Calculated properties

Task: estimate the r2SCAN+rVV10 result for La4Sb3As in Cmmm, orthorhombic.
Answer: principal EFG component V_zz at the As site -0.43 ×10²¹ V/m², As quadrupolar asymmetry parameter η_Q 0.27, absolute value of eQV_zz/h at the arsenic nucleus 3.25 MHz and highest nuclear quadrupole resonance frequency of arsenic 1.64 MHz

Q: What does r2SCAN+rVV10 give for TlInHfBr6 in P-31c, trigonal?
A: The principal EFG component V_zz at the Hf site is 0.73 ×10²¹ V/m², the Hf quadrupolar asymmetry parameter η_Q is 0.00, the absolute value of eQV_zz/h at the hafnium nucleus is 59.7 MHz, the highest nuclear quadrupole resonance frequency of hafnium is 12.8 MHz, the principal EFG component V_zz at the Br site is 13.9 ×10²¹ V/m² and the Br quadrupolar asymmetry parameter η_Q is 0.79.

Q: What does r²SCAN give for CrB-type YCo?
A: The principal EFG component V_zz at the Y site is -1.96 ×10²¹ V/m², the Y quadrupolar asymmetry parameter η_Q is 0.34, the principal EFG component V_zz at the Co site is -3.89 ×10²¹ V/m², the Co quadrupolar asymmetry parameter η_Q is 0.28, the absolute value of eQV_zz/h at the cobalt nucleus is 39.6 MHz and the highest nuclear quadrupole resonance frequency of cobalt is 8.41 MHz.

Task: estimate the r²SCAN result for La3HfP4 in Cmmm, orthorhombic.
Answer: principal EFG component V_zz at the Hf site -6.47 ×10²¹ V/m², Hf quadrupolar asymmetry parameter η_Q 0.15, absolute value of eQV_zz/h at the hafnium nucleus 527 MHz and highest nuclear quadrupole resonance frequency of hafnium 113 MHz

Task: estimate the r²SCAN result for BaAu2Si in Pm, monoclinic.
Answer: principal EFG component V_zz at the Ba site -8.40 ×10²¹ V/m², Ba quadrupolar asymmetry parameter η_Q 0.36, absolute value of eQV_zz/h at the barium nucleus 47.9 MHz, highest nuclear quadrupole resonance frequency of barium 24.5 MHz, principal EFG component V_zz at the Si site 1.82 ×10²¹ V/m² and Si quadrupolar asymmetry parameter η_Q 0.82

Q: What does r²SCAN give for LuNi2Al3 in P6/mmm, hexagonal?
A: The principal EFG component V_zz at the Ni site is -1.09 ×10²¹ V/m², the Ni quadrupolar asymmetry parameter η_Q is 0.61, the absolute value of eQV_zz/h at the nickel nucleus is 4.28 MHz and the highest nuclear quadrupole resonance frequency of nickel is 2.27 MHz.

Task: estimate the r2SCAN+U result for RbPuSn2Br8 in P-1, triclinic.
Answer: principal EFG component V_zz at the Rb site -3.08 ×10²¹ V/m², Rb quadrupolar asymmetry parameter η_Q 0.15, absolute value of eQV_zz/h at the rubidium nucleus 9.94 MHz, highest nuclear quadrupole resonance frequency of rubidium 4.99 MHz, principal EFG component V_zz at the Sn site -12.8 ×10²¹ V/m² and Sn quadrupolar asymmetry parameter η_Q 0.20

Task: estimate the r²SCAN result for Na3Gd(PO4)2 in P-1, triclinic.
Answer: principal EFG component V_zz at the Gd site -10.6 ×10²¹ V/m², Gd quadrupolar asymmetry parameter η_Q 0.88, absolute value of eQV_zz/h at the gadolinium nucleus 326 MHz and highest nuclear quadrupole resonance frequency of gadolinium 183 MHz

Task: estimate the r²SCAN result for AgAuSn2 in R3m, rhombohedral.
Answer: principal EFG component V_zz at the Ag site -2.22 ×10²¹ V/m² and Ag quadrupolar asymmetry parameter η_Q 0.00

Task: estimate the r²SCAN result for La2MgAl2 in Cmmm, orthorhombic.
Answer: principal EFG component V_zz at the La site 5.17 ×10²¹ V/m², La quadrupolar asymmetry parameter η_Q 0.09, absolute value of eQV_zz/h at the lanthanum nucleus 25.7 MHz, highest nuclear quadrupole resonance frequency of lanthanum 5.51 MHz, principal EFG component V_zz at the Mg site -0.44 ×10²¹ V/m² and Mg quadrupolar asymmetry parameter η_Q 0.61

Task: estimate the r²SCAN result for KHAs2O6 in P21/c.
Answer: principal EFG component V_zz at the K site 1.33 ×10²¹ V/m², K quadrupolar asymmetry parameter η_Q 0.80, absolute value of eQV_zz/h at the potassium nucleus 1.93 MHz, highest nuclear quadrupole resonance frequency of potassium 1.06 MHz, principal EFG component V_zz at the H site 3.04 ×10²¹ V/m² and H quadrupolar asymmetry parameter η_Q 0.12

Task: estimate the r²SCAN result for MgNiIrSn in I-4m2.
Answer: principal EFG component V_zz at the Mg site -0.66 ×10²¹ V/m², Mg quadrupolar asymmetry parameter η_Q 0.00, absolute value of eQV_zz/h at the magnesium nucleus 3.19 MHz, highest nuclear quadrupole resonance frequency of magnesium 0.958 MHz, principal EFG component V_zz at the Ni site -0.72 ×10²¹ V/m² and Ni quadrupolar asymmetry parameter η_Q 0.00

Task: estimate the r2SCAN+U result for Ag3CoF6 in P21/c, monoclinic.
Answer: principal EFG component V_zz at the Co site 19.4 ×10²¹ V/m², Co quadrupolar asymmetry parameter η_Q 0.05, absolute value of eQV_zz/h at the cobalt nucleus 197 MHz and highest nuclear quadrupole resonance frequency of cobalt 42.2 MHz

Q: What does r2SCAN+U give for FeHf2F11 in Ibam, orthorhombic?
A: The principal EFG component V_zz at the Fe site is 9.38 ×10²¹ V/m², the Fe quadrupolar asymmetry parameter η_Q is 0.42, the principal EFG component V_zz at the Hf site is -9.89 ×10²¹ V/m², the Hf quadrupolar asymmetry parameter η_Q is 0.73, the absolute value of eQV_zz/h at the hafnium nucleus is 806 MHz and the highest nuclear quadrupole resonance frequency of hafnium is 163 MHz.

Q: What does r²SCAN give for Ca2FeAgN in P4/mmm, tetragonal?
A: The principal EFG component V_zz at the Ca site is -4.84 ×10²¹ V/m², the Ca quadrupolar asymmetry parameter η_Q is 0.03, the absolute value of eQV_zz/h at the calcium nucleus is 4.77 MHz, the highest nuclear quadrupole resonance frequency of calcium is 1.02 MHz, the principal EFG component V_zz at the Fe site is -9.91 ×10²¹ V/m² and the Fe quadrupolar asymmetry parameter η_Q is 0.00.

Task: estimate the r2SCAN+U result for AgCu2RuF8 in P-1.
Answer: principal EFG component V_zz at the Ag site -6.54 ×10²¹ V/m², Ag quadrupolar asymmetry parameter η_Q 0.92, principal EFG component V_zz at the Cu site 19.3 ×10²¹ V/m², Cu quadrupolar asymmetry parameter η_Q 0.77, absolute value of eQV_zz/h at the copper nucleus 103 MHz and highest nuclear quadrupole resonance frequency of copper 56.2 MHz

Q: What does r2SCAN+U give for MnMoF6 in P-1?
A: The principal EFG component V_zz at the Mn site is -3.19 ×10²¹ V/m², the Mn quadrupolar asymmetry parameter η_Q is 0.24, the absolute value of eQV_zz/h at the manganese nucleus is 25.4 MHz, the highest nuclear quadrupole resonance frequency of manganese is 7.54 MHz, the principal EFG component V_zz at the Mo site is -16.0 ×10²¹ V/m² and the Mo quadrupolar asymmetry parameter η_Q is 0.01.

Task: estimate the r²SCAN result for PdAg2Zn3 in P4/mmm.
Answer: principal EFG component V_zz at the Pd site 2.20 ×10²¹ V/m², Pd quadrupolar asymmetry parameter η_Q 0.00, absolute value of eQV_zz/h at the palladium nucleus 35.1 MHz, highest nuclear quadrupole resonance frequency of palladium 10.5 MHz, principal EFG component V_zz at the Ag site 0.71 ×10²¹ V/m² and Ag quadrupolar asymmetry parameter η_Q 0.00

Q: What does r2SCAN+rVV10 give for Tl2GeAs2S6 in P-3, trigonal?
A: The principal EFG component V_zz at the Tl site is -4.62 ×10²¹ V/m², the Tl quadrupolar asymmetry parameter η_Q is 0.00, the principal EFG component V_zz at the Ge site is -0.29 ×10²¹ V/m², the Ge quadrupolar asymmetry parameter η_Q is 0.00, the absolute value of eQV_zz/h at the germanium nucleus is 1.38 MHz and the highest nuclear quadrupole resonance frequency of germanium is 0.230 MHz.

Task: estimate the r2SCAN+rVV10 result for Ba2BeNpSe5 in Cmc21, orthorhombic.
Answer: principal EFG component V_zz at the Be site -0.37 ×10²¹ V/m², Be quadrupolar asymmetry parameter η_Q 0.29, absolute value of eQV_zz/h at the beryllium nucleus 0.471 MHz and highest nuclear quadrupole resonance frequency of beryllium 0.239 MHz

Q: What does r²SCAN give for BaPd2Sn5 in Immm?
A: The principal EFG component V_zz at the Ba site is 0.90 ×10²¹ V/m², the Ba quadrupolar asymmetry parameter η_Q is 0.80, the absolute value of eQV_zz/h at the barium nucleus is 5.14 MHz, the highest nuclear quadrupole resonance frequency of barium is 2.83 MHz, the principal EFG component V_zz at the Pd site is 1.69 ×10²¹ V/m² and the Pd quadrupolar asymmetry parameter η_Q is 0.05.

Task: estimate the r2SCAN+U+rVV10 result for Pb3MnBr6Cl2 in C2/m.
Answer: principal EFG component V_zz at the Mn site -0.79 ×10²¹ V/m², Mn quadrupolar asymmetry parameter η_Q 0.81, absolute value of eQV_zz/h at the manganese nucleus 6.30 MHz, highest nuclear quadrupole resonance frequency of manganese 1.72 MHz, principal EFG component V_zz at the Cl site -6.96 ×10²¹ V/m² and Cl quadrupolar asymmetry parameter η_Q 0.86

Task: estimate the r²SCAN result for Ca2NiCu in Amm2.
Answer: principal EFG component V_zz at the Ni site 1.28 ×10²¹ V/m², Ni quadrupolar asymmetry parameter η_Q 0.05, absolute value of eQV_zz/h at the nickel nucleus 5.02 MHz, highest nuclear quadrupole resonance frequency of nickel 2.51 MHz, principal EFG component V_zz at the Cu site -2.94 ×10²¹ V/m² and Cu quadrupolar asymmetry parameter η_Q 0.95

Task: estimate the r²SCAN result for Cs2Hg3F8 in C2/m, monoclinic.
Answer: principal EFG component V_zz at the Cs site -5.84 ×10²¹ V/m², Cs quadrupolar asymmetry parameter η_Q 0.78, absolute value of eQV_zz/h at the cesium nucleus 0.484 MHz and highest nuclear quadrupole resonance frequency of cesium 0.097 MHz